Calculated properties

r²SCAN gives CoF10Ni3Rb2 [P-1, #2] a calculated k-mesh bandgap (can be wider than the actual bandgap, values under 0.1 eV given as 0) of 0.34 eV.